Computed values

formula & space group & system & functional & remark & result \\
\hline
Hf2 Mn1 Ru3 & R-3m & - & PET-OMat-S (machine-learned potential) & - & lowest q = 0 optical phonon frequency ν$_{opt}$ (minus sign if imaginary) 59.95 cm-1 \\
La1 O6 Ru1 Sr2 & P-1 & - & r²SCAN & - & cell volume per atom 14.8 Å³ per atom \\
Al1 Hf2 Zn1 & Amm2 & - & MACE-MPA-0 (machine-learned potential) & - & cell volume per atom 18.5 Å³ per atom \\
Cl1 H1 O1 Sr1 & P6$_{3}$mc & - & GGA-PBEsol & doubtful & direction-averaged hole mass m$_{h}$ (harmonic mean) 4.117 m_0 \\
ZrGaAl2 & P4/mmm & - & vdW-DF2 & - & cell volume per atom 18.3 Å³ per atom \\
Au7 Zr1 & Fm-3m & - & GGA-PBEsol & - & Hill-averaged Poisson ratio 0.419; aggregate compressional wave velocity V$_{P}$ 3.418 km/s; isotropic aggregate V$_{S}$ 1.273 km/s; elastic Debye temperature θ$_{D}$ 165.4 K \\
Ba1 K1 P1 & F-43m & -2.4% biaxial strain in the (110) plane & LDA & - & strain energy E$_{s}$ 5.973 meV atom⁻¹; mean in-plane normal stress in the tension-positive convention -1.186 GPa \\
Al5 As3 In2 P4 & R3m & - & MGGAC & - & calculated energy band gap 1.46 eV \\